DFT results

## ScMgIn [P63/mmc]
DFT (r2SCAN) results
reflectivity (450 nm): 44 %
reflectivity (550 nm): 41 %
reflectivity (633 nm): 48 %
reflectivity (650 nm): 51 %

## orthorhombic Al<sub>6</sub>PdRu<sub>5</sub> [Immm]
DFT (r2SCAN) results
reflectivity (450 nm): 41 %
reflectivity (550 nm): 37 %
reflectivity (633 nm): 34 %
reflectivity (650 nm): 36 %

## HfZr3BN3 [Pm-3m]
DFT (r2SCAN) results
reflectivity (450 nm): 35 %
reflectivity (550 nm): 45 %
reflectivity (633 nm): 51 %
reflectivity (650 nm): 50 %

## hexagonal Ga<sub>2</sub>RhCa<sub>6</sub> [P-62m]
DFT (r2SCAN) results
reflectivity (450 nm): 52 %
reflectivity (550 nm): 64 %
reflectivity (633 nm): 65 %
reflectivity (650 nm): 65 %

## monoclinic Pd<sub>3</sub>NiSe<sub>8</sub> [C2/m]
r2SCAN+rVV10 results
reflectivity (450 nm): 66 %
reflectivity (550 nm): 69 %
reflectivity (633 nm): 66 %
reflectivity (650 nm): 65 %

## rhombohedral Zn<sub>6</sub>CuY [R-3m]
DFT (r2SCAN) results
reflectivity (450 nm): 59 %
reflectivity (550 nm): 53 %
reflectivity (633 nm): 60 %
reflectivity (650 nm): 64 %

## La7Co2Ga2 [Cmmm]
DFT (r2SCAN) results
reflectivity (450 nm): 56 %
reflectivity (550 nm): 55 %
reflectivity (633 nm): 57 %
reflectivity (650 nm): 57 %

## tetragonal AgSc<sub>2</sub>La [P4/mmm]
DFT (r2SCAN) results
reflectivity (450 nm): 61 %
reflectivity (550 nm): 61 %
reflectivity (633 nm): 55 %
reflectivity (650 nm): 55 %

## CoAsTe [P21/c]
DFT (r2SCAN) results
reflectivity (450 nm): 54 %
reflectivity (550 nm): 53 %
reflectivity (633 nm): 51 %
reflectivity (650 nm): 51 %

## intermetallic ErCoGa5 [P4/mmm]
DFT (r2SCAN) results
reflectivity (450 nm): 62 %
reflectivity (550 nm): 53 %
reflectivity (633 nm): 51 %
reflectivity (650 nm): 52 %

## tetragonal PtCo<sub>2</sub>Sc<sub>3</sub> [P4/mmm]
DFT (r2SCAN) results
reflectivity (450 nm): 48 %
reflectivity (550 nm): 45 %
reflectivity (633 nm): 44 %
reflectivity (650 nm): 44 %

## cubic Al<sub>3</sub>RuSc [Pm-3m]
DFT (r2SCAN) results
reflectivity (450 nm): 48 %
reflectivity (550 nm): 47 %
reflectivity (633 nm): 54 %
reflectivity (650 nm): 54 %

## tetragonal ZnRh<sub>2</sub>Zr<sub>3</sub> [P4/mmm]
DFT (r2SCAN) results
reflectivity (450 nm): 41 %
reflectivity (550 nm): 55 %
reflectivity (633 nm): 61 %
reflectivity (650 nm): 61 %

## orthorhombic CuIrZr<sub>4</sub> [Cmmm]
DFT (r2SCAN) results
reflectivity (450 nm): 58 %
reflectivity (550 nm): 61 %
reflectivity (633 nm): 60 %
reflectivity (650 nm): 60 %

## hexagonal MnTiSi [P-62m]
DFT (r2SCAN) results
reflectivity (450 nm): 48 %
reflectivity (550 nm): 48 %
reflectivity (633 nm): 56 %
reflectivity (650 nm): 57 %

## tetragonal Zn<sub>4</sub>PdCa<sub>2</sub>Si<sub>3</sub> [P-4m2]
DFT (r2SCAN) results
reflectivity (450 nm): 53 %
reflectivity (550 nm): 46 %
reflectivity (633 nm): 44 %
reflectivity (650 nm): 42 %

## monoclinic Au<sub>3</sub>Pd<sub>4</sub> [C2/m]
DFT (r2SCAN) results
reflectivity (450 nm): 55 %
reflectivity (550 nm): 60 %
reflectivity (633 nm): 63 %
reflectivity (650 nm): 64 %

## monoclinic InPtMg<sub>3</sub> [C2/m]
DFT (r2SCAN) results
reflectivity (450 nm): 67 %
reflectivity (550 nm): 64 %
reflectivity (633 nm): 64 %
reflectivity (650 nm): 64 %

## WRu2Pt4 [C2/m]
DFT (r2SCAN) results
reflectivity (450 nm): 68 %
reflectivity (550 nm): 68 %
reflectivity (633 nm): 70 %
reflectivity (650 nm): 71 %

## monoclinic Au<sub>2</sub>Ba<sub>3</sub>As<sub>4</sub> [C2/m]
r2SCAN+rVV10 results
reflectivity (450 nm): 39 %
reflectivity (550 nm): 38 %
reflectivity (633 nm): 37 %
reflectivity (650 nm): 38 %

## tetragonal Sn<sub>2</sub>InSc [P4/mmm]
DFT (r2SCAN) results
reflectivity (450 nm): 64 %
reflectivity (550 nm): 68 %
reflectivity (633 nm): 70 %
reflectivity (650 nm): 71 %

## tetragonal GaZn<sub>3</sub>Cu<sub>4</sub>Ca<sub>2</sub> [P-4m2]
DFT (r2SCAN) results
reflectivity (450 nm): 70 %
reflectivity (550 nm): 82 %
reflectivity (633 nm): 83 %
reflectivity (650 nm): 83 %

## YMg9Pd2 [I41/amd]
DFT (r2SCAN) results
reflectivity (450 nm): 60 %
reflectivity (550 nm): 67 %
reflectivity (633 nm): 73 %
reflectivity (650 nm): 74 %

## monoclinic Sc<sub>6</sub>Ge<sub>2</sub>Te<sub>3</sub>S [C2/m]
DFT (r2SCAN) results
reflectivity (450 nm): 36 %
reflectivity (550 nm): 37 %
reflectivity (633 nm): 43 %
reflectivity (650 nm): 43 %

## hexagonal SnAu<sub>2</sub>Ba<sub>2</sub>P [P-6m2]
DFT (r2SCAN) results
reflectivity (450 nm): 37 %
reflectivity (550 nm): 39 %
reflectivity (633 nm): 45 %
reflectivity (650 nm): 45 %

## tetragonal CuHfSiP [P4/nmm]
DFT (r2SCAN) results
reflectivity (450 nm): 44 %
reflectivity (550 nm): 48 %
reflectivity (633 nm): 46 %
reflectivity (650 nm): 46 %

## triclinic Ga<sub>2</sub>In<sub>3</sub>Mg<sub>2</sub> [P-1]
DFT (r2SCAN) results
reflectivity (450 nm): 78 %
reflectivity (550 nm): 78 %
reflectivity (633 nm): 77 %
reflectivity (650 nm): 77 %

## rhombohedral HfP [R3m]
DFT (r2SCAN) results
reflectivity (450 nm): 41 %
reflectivity (550 nm): 50 %
reflectivity (633 nm): 52 %
reflectivity (650 nm): 52 %

## trigonal CuRh<sub>3</sub>Zr<sub>2</sub> [P-3m1]
DFT (r2SCAN) results
reflectivity (450 nm): 48 %
reflectivity (550 nm): 51 %
reflectivity (633 nm): 51 %
reflectivity (650 nm): 51 %

## orthorhombic In<sub>4</sub>Cu<sub>3</sub>Ba<sub>8</sub>N<sub>5</sub> [Immm]
r2SCAN+rVV10 results
reflectivity (450 nm): 39 %
reflectivity (550 nm): 41 %
reflectivity (633 nm): 40 %
reflectivity (650 nm): 41 %

## monoclinic Bi<sub>3</sub>Au<sub>2</sub>Ag<sub>4</sub> [C2/m]
DFT (r2SCAN) results
reflectivity (450 nm): 65 %
reflectivity (550 nm): 66 %
reflectivity (633 nm): 67 %
reflectivity (650 nm): 68 %

## tetragonal Sn<sub>4</sub>RhNi<sub>3</sub>Sr<sub>2</sub> [P-4m2]
DFT (r2SCAN) results
reflectivity (450 nm): 43 %
reflectivity (550 nm): 52 %
reflectivity (633 nm): 58 %
reflectivity (650 nm): 59 %